DFT results

Formula & Space group & System & Method & Remark & Result \\
\hline
product complex of the gas-phase protolysis Rh(EtCp)(CO)2 + HCl → RhCl(CO)2 + EtCpH & - & singlet; EtCpH: 1-ethylcyclopentadiene & r2SCAN-D4//ωB97X-D3(BJ) & not checked against measurements & ΔH_298 with respect to the isolated reactants -28.5 kJ/mol \\
Bi_n cluster (n = 4) adsorbed on a 1T-phase SnS$_2$ monolayer & - & lowest form found, unreacted with the surface & r2SCAN+rVV10 & this method missed its lab check & average energy per atom needed to remove all atoms of the cluster from the surface to vacuum as free atoms 2.11 eV; reaction energy for dissociation into adsorbed fragments of 2 and 2 atoms 3.19 eV \\
amorphous Ga-Zn oxide (Ga:Zn = 1:1) & - & O atom (bonded to 1 Ga and 3 Zn; 2.75 Å from the defect) at interstitial H (charge -1; as H on metal; nearest metals Zn at 1.7 Å, Zn at 1.7 Å, Ga at 2.6 Å, Ga at 3.0 Å and Zn at 3.4 Å) & LAK on r2SCAN geometries & such values missed their lab check; a learned potential made the glass; the structure isn't a minimum in HSE06; usually not the lowest form at this charge & electric quadrupole coupling constant C_Q of the O-17 nucleus -1.49 MHz \\
Co diffusion along the symmetric tilt grain boundary of hcp Ru with boundary plane (10$\bar{1}$1) and tilt axis [1$\bar{2}$10] & - & - & DFT-PBEsol & the same calculation in r2SCAN missed its lab check & segregation energy from the Ru lattice interior, most stable bulk site as reference (negative = stable segregation) -0.44 eV \\
amorphous phase of In-Ga-Zn-O with 3:1:1 cation stoichiometry & - & In atom (bonded to 5 O; to 6 O without the defect; 1.99 Å from the defect) at an O vacancy with one H 2.9 Å away (charge -1; as H on metal; the missing O was bonded to 2 In, 1 Ga and 1 Zn; the metals nearest to the vacant site are Ga at 1.4 Å, In at 2.0 Å, In at 2.2 Å, Zn at 2.4 Å and Ga at 3.2 Å) & HSE06 on r2SCAN geometries & such values missed their lab check, which had only other elements; a learned potential made the glass; the structure isn't a minimum in HSE06; it may ionize in a larger cell; metals trap two of the electrons, and in HSE06 such forms are almost never as stable as charge +1 & ¹¹⁵In quadrupolar coupling constant C_Q 232 MHz \\
amorphous indium gallium oxide with an atomic In:Ga ratio of 1:2 & - & O atom (bonded to 2 In and 1 Ga; 3.11 Å from the defect) at interstitial H (charge -1; as H on metal; nearest metals Ga at 1.6 Å, Ga at 1.8 Å, Ga at 2.9 Å, Ga at 3.1 Å and In at 3.2 Å) & LAK on r2SCAN geometries & such values missed their lab check; a learned potential made the glass; usually not the lowest form at this charge; includes a lasting rearrangement of the glass & electric quadrupole coupling constant C_Q of the O-17 nucleus 4.52 MHz \\
the reaction Al(CH3)2Cl* + NiCl2* → Al(CH3)2Cl2* + NiCl* on Al-terminated NiAl(100) & - & - & harmonic transition-state theory on optB88-vdW//rev-vdW-DF2 & the same calculation in rev-vdW-DF2 missed its lab check on barriers; only an estimate, as no saddle converged; further bonds break past the saddle & log10(k$_f$/s⁻¹) at 200 °C, per site at unit coverages 9.7; log10(k$_f$/s⁻¹) at 300 °C, per site at unit coverages 10.3; log10(k$_f$/s⁻¹) at 400 °C, per site at unit coverages 10.7; log10 of the reverse reaction rate per site in s⁻¹ at unit coverages and 300 °C 12.0 \\
dinickel silicide (Ni$_2$Si) & #62 & Co2Si-type structure, axes b < a < c, in shear on (101) along [010], other stresses relaxed & RPBE & the same calculation in r2SCAN missed its lab check & theoretical strength in shear τ$_{th}$ (first local maximum of the Cauchy stress) 8.24 GPa \\
Si-doped MgZnO$_2$ (Pmc2₁) with 3.12% of the Mg sites replaced by Si (6.6×10²⁰ cm⁻³) & - & ordered alloy, periodic array of neutral dopants, at the undoped r2SCAN lattice, no spin-orbit coupling & LAK on r2SCAN geometries & not checked against measurements & rms electron–impurity matrix element times supercell volume at momentum transfer 0.56 Å⁻¹, 0.78 eV from the band edge 110 eV Å³ \\
monoclinic hafnium dioxide & #14 & (Si$_\text{Hf}$–W$_\text{Hf}$) defect complex, net spin 0 μB at charge +2 and 1 μB at charge +1 & HISS & the host also self-traps holes; such barriers missed their lab check, and real ones can be far lower & classical h⁺ capture barrier (CCD curve crossing, q$_{initial}$ = +1) 1.79 eV; E$_b$ (Marcus), hole capture, q = +1 1.59 eV \\
amorphous phase of In-Ga-Zn-O with 1:4:1 cation stoichiometry & - & O atom (bonded to 1 In and 2 Ga; 3.70 Å from the defect) at interstitial H (charge -1; as H on metal; nearest metals Ga at 1.7 Å, Ga at 1.8 Å, Ga at 2.7 Å, Ga at 2.9 Å and Zn at 3.2 Å) & LAK on r2SCAN geometries & such values missed their lab check; a learned potential made the glass; usually not the lowest form at this charge & electric quadrupole coupling constant C_Q of the O-17 nucleus 5.46 MHz \\
the reaction CH3C(C)NH* → CH3CNH* + C* on Pt(111) & - & - & harmonic transition-state theory on RPBE//rev-vdW-DF2 & - & log10 of the rate constant of the forward reaction in s⁻¹ at 200 °C 1.3; log10 of the rate constant of the forward reaction in s⁻¹ at 300 °C 3.3; log10 of the rate constant of the forward reaction in s⁻¹ at 400 °C 4.7; log10 of the reverse reaction rate per site in s⁻¹ at unit coverages and 300 °C 2.9 \\
Ru$_2$Al$_3$ & #139 & vacancy-mediated Sc diffusion, on Al's site, paired with a vacancy of Al & RPBE on r2SCAN geometries & not checked against measurements; an upper bound; activation energies built on it missed their lab check & in-plane migration barrier, (001) plane 1.14 eV; upper bound on the 3D migration barrier 3.35 eV; energy of the highest solute–vacancy exchange transition state above the lowest-energy solute–vacancy pair 0.61 eV \\
S substituting for O near the interface of amorphous HfO$_2$ on single-layer MoS$_2$ & - & 1.4 Å into the amorphous HfO2 from interface 2, at a site bonded to 3 Hf, Fermi level at the VBM of monolayer MoS2, against orthorhombic S8 and O2 molecules & HSE06+D3(BJ) & one site in one model; includes a wider rearrangement of the stack; not checked against measurements & E^f (q = +2) -1.49 eV; E^f (q = +1) 1.20 eV; E^f (q = 0) 1.98 eV \\
F/1H-WS$_2$ (one F atom, free-standing monolayer, one top-side V_S) & - & - & rev-vdW-DF2 on r2SCAN+rVV10 geometries & r2SCAN+rVV10 missed the one such barrier measured; bonds of the sheet break open; the atom probably desorbs more easily than it passes; partly strain, at r2SCAN+rVV10's lattice constant & barrier to pass through the sheet from where it lands, from above 5.81 eV; penetration barrier from the landing site, approaching from below 3.37 eV \\
MoO$_2$Br$_2$(a) → MoO$_2$Br(a) + Br(a) on the Mo(321) surface with a preadsorbed boron density of 16.2 atoms/nm² & - & 1.11 nm² cell & r2SCAN+rVV10//rev-vdW-DF2 & the same calculation in rev-vdW-DF2 missed its lab check on clean surfaces' barriers; it may split as it lands; the search may have missed a lower arrangement of the layer & activation energy from the adsorbed reactant 0.36 eV \\